Simulation summary

a single Cu adatom at a B step (with a triangular microfacet), with Ag in every second site of its edge, of Cu(111); transition-state theory on PBEsol with r²SCAN+rVV10's prefactor (remark: the same calculation in r2SCAN+rVV10 missed its lab check on barriers; the adatom is metastable, as it's lower once it enters or rearranges the surface; the added element's arrangement is assumed; only a scale, as the barrier is under 3 kT); rate per path of hopping on the terrace (25 °C) 1.3e+11 s⁻¹; rate per path of hopping on the terrace (100 °C) 2.2e+11 s⁻¹; rate per path of hopping on the terrace (250 °C) 4.2e+11 s⁻¹; rate per path of hopping on the terrace (400 °C) 5.9e+11 s⁻¹